{"formula": "ordered Pb₂MgSe₂.₅Te₀.₅", "sg": "#164", "case": "+2.4% biaxial strain in the (11-20) plane, other dimensions held", "xc": "r²SCAN", "average electron effective mass [m_0]": 0.28}